Calculated properties

Task: estimate the r²SCAN ΔSCF on r²SCAN+rVV10 geometries result for a B atom (in BCl2; bonded to 2 Cl, and to 3 Co of the surface) of the adsorbed product of the step BCl3 → BCl2* + Cl* on bare Co(0001) (coverage 1.19 per nm²) (remark: its lab check passed, but had no case like this; the product may have lower forms).
Answer: EB(B 1s) (EF = 0, calibrated to one experimental line) 190.23 eV

Task: estimate the PBEsol ΔSCF on r²SCAN+rVV10 geometries result for a B atom (bonded to 3 H, and to Si and Co of the surface) of intact adsorbed BH3 on clean Si-Co-Si trilayer-terminated CoSi2(111) (coverage 0.91 per nm²) (remark: its lab check passed, but had no case like this).
Answer: EB(B 1s) (EF = 0, calibrated to one experimental line) 187.54 eV

Task: estimate the r²SCAN ΔSCF on r²SCAN+rVV10 geometries result for a B atom (in BH2; bonded to 2 H, and to 3 Al of the surface) of the adsorbed product of the step BH3 → BH2* + H* on adsorbate-free Al (111) facet (coverage 0.91 per nm²) (remark: its lab check passed, but had no case like this; the product may have lower forms).
Answer: EB(B 1s) (EF = 0, calibrated to one experimental line) 187.35 eV

Q: What does PBEsol ΔSCF on r²SCAN+rVV10 geometries give for a B atom (in B2H6; bonded to 3 H, and to O of the surface) of reacted B2H6 (rearranged) on fluorinated hexagonal (wurtzite) ZnO(10-10) with a surface F density of 11.9 nm⁻² (coverage 0.75 per nm²) (remark: its lab check passed, but had no case like this; the surface is metastable, as it has a lower form; other products may be lower)?
A: The B 1s core ionization energy (relative to the vacuum level of the surface with no adsorbate, calibrated using one experimental peak) is 196.66 eV.

Task: estimate the PBEsol ΔSCF on r²SCAN+rVV10 geometries result for a B atom (bonded to 3 F, and to N of the surface) of intact adsorbed BF3 on clean, distorted cubic TaN(100) surface (coverage 0.65 per nm²) (remark: its lab check passed, but had no case like this; the thin slab distorts; the surface is metastable, as it has a lower form; the slab is probably too thin, so it may be 0.4 eV off).
Answer: EB(B 1s) (EF = 0, calibrated to one experimental line) 194.21 eV

Task: estimate the PBEsol ΔSCF on r²SCAN+rVV10 geometries result for a B atom (bonded to 3 C, and to Si of the surface) of intact adsorbed BMe3 on bare TiSi2 (001) substrate (C54 phase) (coverage 0.64 per nm²) (remark: its lab check passed, but had no case like this; the thin slab distorts; the surface is metastable, as it has a lower form; a bond of the surface opens).
Answer: EB(B 1s) (EF = 0, calibrated to one experimental line) 188.74 eV